Calculated properties

With r²SCAN, we obtain for V on Os's site at the I2 stacking fault on (0001) in Os (P63/mmc) (remark: this method missed its lab check) a Δγ per 1% of sites (dilute random solution estimate) of -4.0 mJ/m².

Calculations on the band of the antisymmetric Ge-H stretch of GeH3 bonded to Si (2 modes per cell) at the reacting site after the step GeH4(g) → GeH3* + H* (at an adatom and the nearest rest atom (bare Si and bare Si)) on bare Si(111)-2×2 with adatoms (1.5 nm² per periodic cell) with r2SCAN+rVV10 (remark: not checked against measurements; the product may have lower forms) yield an infrared band strength per cell for out-of-plane polarisation of 2.8 km/mol.

Calculations on breakdown of HCOOH* into HCO* and OH* on an Ru(10-15) surface carrying a preadsorbed O layer of 8.9 atoms per nm² (slab cell with a surface area of 1.35 nm²) with RPBE//rev-vdW-DF2 (remark: the barrier may be too high, as the path starts above the reactants' lowest state; the layer rearranges into a higher form than its reference, and a lower one may exist; the search may have missed a lower arrangement of the layer; any barrier to entering the layer is left out) yield an E_TS relative to the gas-phase reactant of 1.34 eV.

With rev-vdW-DF2, we obtain for an ordered monolayer of the aminosilane C15H36N2Si (O-H* + R-SiMe2(NMe2) → O-SiMe2R* + HNMe2, R = 11-aminoundecyl) on β-Si₃N₄(0001) substrate with 6.0 OH sites/nm² and 6.0 NH sites/nm² (2 molecules per square nanometre, with 1 in the computational cell) (remark: this kind of calculation missed its lab check) a film thickness from the topmost atom of the uncoated substrate to the topmost atom of the monolayer, ignoring hydrogen of 7.8 angstrom.

With r²SCAN, we obtain for Cl on O's site next to Ta on Zr's site in monoclinic ZrO2 (P21/c) (in its lowest form at each charge) (remark: not checked against measurements) a (+1/0) thermodynamic transition level above the valence band edge of 3.76 eV, a pressure derivative of the (+1/0) level position above the valence-band maximum of 15 meV/GPa and a pressure coefficient of the (+1/0) transition level relative to the conduction band, as depth below the CBM of -14 meV/GPa.

With r2SCAN+rVV10, we obtain for one Cl2 molecule in organosilicate glass (SiCOH) with one methyl group to each Si (modelled as Si22C22O33H66) (at one cell's bottleneck, centred 1.19 Å from the nearest atom of the undisturbed glass, closest contact Cl to H 2.64 Å, at the transition state) (remark: the glass is a bond-switching model; for the intact gas, which may also react with the glass; what the saddle joins is unconfirmed; the barrier is only a lower bound for its path; one of the path's saddles is unconfirmed, so the barrier may be too low; a lower path may be missing) a molecular Bader charge of -0.01 e, a bond length of the molecule of 1.981 angstrom, a maximum displacement d_max of any glass atom of 2.53 angstrom and a glass strain energy of 0.68 eV.

With RPBE on r2SCAN geometries, we obtain for Mg substituting for Si in Pd₂Si (dipalladium silicide) (P-62m) (most favorable crystallographically distinct site) (remark: not checked against measurements) a dissolution energy of Mg with elemental bulk Mg and Si as reference states of 0.12 eV.

Calculations on an F atom (no bond to the surface; accepting an H bond from O) of reacted NF3 (split into FNO (with O from the slab, with no bond to the surface) and 2 × F (on Hf)) on hydroxyl-terminated monoclinic HfO₂ (-111) (terminal OH: 2.3 nm⁻², bridging OH: 2.3 nm⁻², H₂O: 2.3 nm⁻²) (at a coverage of 0.76/nm²) with PBEsol ΔSCF on r2SCAN+rVV10 geometries (remark: its lab check passed, but had no case like this; other products may be lower; less sure, as electrons probably drifted into a level that the hole pulls down; a charge-transfer final state, so the main line may lie higher) yield a F 1s core-level binding energy (CLBE, from the surface's pre-adsorption vacuum level, aligned to one measured peak) of 688.70 eV.

With r2SCAN+rVV10, we obtain for the reaction F* + BF2* → BF3 (ligand's removal by a reducing agent's fragment; following BF3 → BF2* + F*; the grafted B is bonded to two Co of the surface) on bare Co(0001) (0.84 nm² cell) (remark: not checked against measurements) a forward activation energy of 0.46 eV and a reverse barrier from the adsorbed products of 0.72 eV.

Calculations on a Ga atom (bonded to 5 O at 1.87 to 2.08 Å) in amorphous In-Ga-Zn oxide (In:Ga:Zn = 1:2:1) (defect-free, quenched sample 7) with HSE06 on r2SCAN geometries (remark: such values missed their lab check; a learned potential made the glass) yield a NQCC C_Q for Ga-71 of -20.2 MHz.

With rev-vdW-DF2 on r2SCAN+rVV10 geometries, we obtain for one He atom in In₂O₃ with an amorphous structure (at one cell's bottleneck, in a ring of 3 In and 3 O atoms, centred 1.82 Å from the nearest atom of the undisturbed glass, closest contact He to O 2.03 Å) (remark: not checked against measurements; a learned potential made the glass) a gas permeation barrier, taken as the maximum insertion energy along the easiest path through the glass with respect to the free gas of 1.91 eV and a diffusion barrier (highest point on the lowest-barrier path through the glass, relative to the lowest-energy site) of 1.80 eV.

Calculations on Al(CH₃)₂Cl₂(ads) → Al(CH₃)Cl₂(ads) + CH₃(ads) on mixed-terminated (Al/Ru) RuAl(110) with harmonic transition-state theory on RPBE//rev-vdW-DF2 (remark: a bond is so stretched that an adsorbate may be little more than its pieces; further bonds break past the saddle) yield a log10(k_1/s⁻¹), forward step, T = 200 °C of 11.9, a log10(k_1/s⁻¹), forward step, T = 300 °C of 12.0 and a log10(k_1/s⁻¹), forward step, T = 400 °C of 12.0.

With harmonic transition-state theory on r2SCAN+rVV10//rev-vdW-DF2, we obtain for the bond scission of adsorbed SiF₃CH₃ that gives SiF₂CH₃* and F* on platinum (111) (remark: the same calculation in rev-vdW-DF2 missed its lab check on barriers) a log10(k_1/s⁻¹), forward step, T = 200 °C of 0.2, a log10(k_1/s⁻¹), forward step, T = 300 °C of 2.3, a log10(k_1/s⁻¹), forward step, T = 400 °C of 3.7, a lg(k_rev/s⁻¹) at 300 °C, site-normalised, unit coverages of 11.3 and a reactive sticking coefficient at 300 °C (log10) of -9.6.

Calculations on Al on Ga's site next to interstitial O in β-Ga2O3 (C2/m) (charge +1, at a 6-fold site of Ga and a 3-fold site of O, C1 symmetry) with r²SCAN yield an O–O bond length at the defect of 1.333 angstrom, an average Al–O bond length over 4 bonds to the defect Al of 1.878 angstrom and a net integrated spin magnetization of 1 μB.

With RPBE on rescaled r2SCAN geometries, we obtain for (111) cleavage with Zr replacing Rh atoms at the fracture plane in Rh (elemental rhodium) (Fm-3m) (Γ_Zr = 4.0 nm⁻² (1 per 4 primitive 2D cells), cell charge q = 0, cleaved between atomic planes spaced by 2.19 Å) (remark: the same calculation in r2SCAN missed its lab check; may be of another magnetic state) a change in relaxed ideal work of fracture per Zr atom (energy at the new surface minus that in the bulk, negative if embrittling) of 0.00 eV and a relative change in relaxed work of separation with respect to the pure crystal of 0.1 %.

With HSE06 on r2SCAN geometries, we obtain for an O atom (bonded to 2 In and 2 Zn; 2.81 Å from the defect) at an O vacancy holding one H (charge +1; as H on metal; the missing O was bonded to 2 In and 2 Zn; nearest metals Zn at 1.9 Å, In at 2.2 Å, In at 2.4 Å, Zn at 2.7 Å and Zn at 3.6 Å) in amorphous oxide of In and Zn in the atomic ratio 1:5 (remark: such values missed their lab check; a learned potential made the glass) a NQCC C_Q for ¹⁷O of -3.41 MHz.

Calculations on the third intermediate in the aqueous cleavage of the Ge-Ge bond of Ge(OH)-Ge at a corner of a ten-atom cage cut from germanium and capped with H, as on a (111) face (a cluster model of germanium) by water (3 further explicit waters, in pure water, associative path; at this point: with the bond broken and a new group on the center) with B3LYP-D4/C-PCM yield an interatomic distance r(Ge-Ge) for the bond to the departing group of 4.176 angstrom.

Calculations on a Si dangling bond (backed by three Si) near the interface of HfO2 on Si(001) (0.7 Å into the Si from interface 2, the lower (001) face of Si against HfO2, total charge 0, reaction: Si-Cl + H2O → Si-OH + HCl) with HISS (remark: one path at one site in one model; an end point may not be fully relaxed; not checked against measurements) yield a forward reaction barrier of 1.01 eV.

Calculations on the intermediate in the aqueous oxidation of the Si-H bond of Si(SiH3)F2-H (a cluster model of silicon) by H2O2 with NH3 (3 further explicit waters, etchant at 1 mol/L, its parts already together, multistep oxidation; at this point: adduct) with B3LYP-D4/C-PCM yield a d(Si–H) for the bond to the leaving group of 1.482 angstrom, a length of the new Si-O bond of 1.799 angstrom and a bond angle between the newly attached and departing groups of 92 deg.

Calculations on isolated Ir_ad on Al(111) (biaxial tension, ε = 3%) with PBEsol (remark: not checked against measurements; the adatom is metastable, as it's lower once it enters or rearranges the surface; it's partly embedded in the top layer) yield a lowest-barrier direction's hop activation energy of 0.728 eV and a surface exchange barrier of 0.001 eV.

With BEEF-vdW on rev-vdW-DF2 geometries, we obtain for an ordered monolayer of the thiol C7H8S (R-SH → RS* + H*, R = benzyl, H* on a surface anion) on bare wurtzite ZnO(10-10) (2.39 molecules per nm², 2 per cell) (remark: this kind of calculation missed its lab check; such changes were mostly too negative) a ΔWF upon coating (vacuum-level offset, band bending not included) of -0.94 eV.

With HSE06 ΔSCF on r2SCAN geometries, we obtain for an oxygen divacancy in hafnon (hafnium(IV) silicate) (charge +2, atom: Hf with 6 O at 2.09 to 2.15 Å, 2.4 Å from the defect) (remark: such values missed their lab check, which had only other elements; the frozen core may make Hf's shifts 10 to 20% too large) a Hf 4f XPS chemical shift relative to the defect-free host of 0.77 eV.

Calculations on the Mo(110)/wz-Al₀.₆₇Sc₀.₃₃N(0001)/Mo(110) heterostructure under short-circuit conditions (8 cation planes thick, ordered alloy with zigzag chains of the rarer cation, bcc Mo strained to fit the film, single domain, with Ti in place of the metal of the electrode's first plane at its top interface, polarized toward the top interface) with RPBE on r2SCAN+rVV10 geometries (remark: not checked against measurements; an interface reacted) yield an out-of-plane electric field in the film (negative when opposite to the polarization) of -1.0 MV/cm.

With rev-vdW-DF2, we obtain for Al_6 adsorbed on TMS-functionalized α-cristobalite SiO₂(101) (2.4 O-TMS and 2.4 OH groups per nm²) (no reaction with the surface) (remark: the same calculation in r2SCAN+rVV10 missed its lab check; may include a change of the surface itself; an atom lies within the surface; rests on an intact structure that is metastable against reacting with the surface; the flat form isn't level) a heaped or upright form energy, taken relative to the flat-lying form of -0.75 eV.

Calculations on the gas-phase dissociative ionization e⁻ + La(NHMe)3 → La(NHMe)2⁺ (rearranged) + NHMe + 2 e⁻ with r2SCAN-D4//ωB97X-D3(BJ) (remark: not checked against measurements) yield an E_th (thermochemical, 0 K) of 8.08 eV.

With r2SCAN on HSE06 geometries, we obtain for a complex of Be substituting for Al and Zn substituting for Al in 2H-aluminium nitride (charge +1, spin 3/2, about Cs symmetry, nucleus: N with 3 Al at 1.90 to 1.93 Å and 1 Zn at 2.11 Å, 5.29 Å from the atom with the most spin) (remark: a lower, rearranged state exists; a state with opposed spins is lower; the ground state is unsure; in a test radical the isotropic part was over 25% off the all-electron value) an isotropic part of the nitrogen-14 hyperfine tensor of 9.12 MHz and a ¹⁴N anisotropic hyperfine constant b (A∥ = a + 2b) of 7.58 MHz.

With r²SCAN, we obtain for an O atom (bonded to 2 Ga and 1 Zn; to 1 Ga and 2 Zn without the defect; 3.24 Å from the defect) at interstitial H (charge -1; as a hydroxyl; nearest metals Ga at 2.3 Å, Zn at 2.6 Å, Ga at 2.6 Å, In at 2.8 Å and In at 2.8 Å) in non-crystalline In–Ga–Zn oxide with [In]:[Ga]:[Zn] = 2:1:3 (remark: such values missed their lab check; a learned potential made the glass; metals trap two of the electrons, and in HSE06 such forms are almost never as stable as charge +1; includes a lasting rearrangement of the glass) a NQCC C_Q for ¹⁷O of 5.86 MHz and a quadrupole asymmetry parameter η of 0.25.

With r2SCAN+rVV10 with HSE06 band edges, we obtain for the O interstitial in cubic cadmium(II) telluride (dopant-favourable growth limit, μ_O − μ_O(elemental) = -1.81 eV) (remark: a lower state may be missing; not checked against measurements) a defect formation energy ΔH_D,q (q = 0, E_F = E_V) of 1.71 eV, a defect formation energy ΔH_D,q (q = -2, E_F = E_V) of 4.08 eV and a midgap formation energy of 1.71 eV.

With DD-RSH-CAM, we obtain for the Al interstitial in HfZrO₄ (hafnium zirconate) (P-1) (ordered phase of the alloy) a minimum Al–O interatomic distance in charge state 0 of 1.83 angstrom and a minimum Al–O interatomic distance in charge state -1 of 1.91 angstrom.

With ωB97M-V/SMD//B3LYP-D4, we obtain for the aqueous cleavage of the Si-O bond of Si(C(CH3)3)(CH3)2-OSiH3 (a cluster model of a silylated oxide or low-k film) by HF with H3O⁺ (3 additional explicit water molecules, 1 M preassociated etchant, direct pathway without adduct formation) (remark: this method missed its lab check) an activation free energy at 25 °C (largest rise from the reactants or any earlier minimum) of 99.3 kJ/mol and a base-10 logarithm of the per-bond Eyring rate in s⁻¹ at 25 °C and a pre-associated etchant concentration of 1 mol L⁻¹ of -4.6.

With RPBE, we obtain for GaN (gallium mononitride) (F-43m) (pure shear stress on the (111) plane in the [11-2] direction) a Cauchy shear stress at 42% shear strain of 15.6 GPa, a Cauchy shear stress at 45.5% shear strain of 16.2 GPa, a Cauchy shear stress at 49% shear strain of 16.3 GPa and a Cauchy shear stress at 52.5% shear strain of 15.9 GPa.

With r2SCAN with half a core hole, we obtain for an O atom (of a hydroxyl; neighbours Zn at 1.87 Å (which has 4 O), Zn at 1.93 Å (4 O); H at 0.972 Å; 0.97 Å from the defect) at interstitial H (charge +1; as a hydroxyl; nearest metals Zn at 2.4 Å, Zn at 2.5 Å, Ga at 2.6 Å, Zn at 2.7 Å and Ga at 3.4 Å) in amorphous oxide of Ga and Zn in the atomic ratio 1:2 (smeared by 1 eV, energy axis anchored to the peak position measured for ZnO) (remark: such values missed their lab check; a learned potential made the glass; includes a lasting rearrangement of the glass) an onset energy of the oxygen K-edge NEXAFS spectrum at the 0.25 Mb level of 533.93 eV, an O K-edge XAS intensity-weighted average energy (IWAE, 528–548 eV) of 540.40 eV and a photon energy hν of the single maximum in the O K-edge photoabsorption cross-section of 539.8 eV.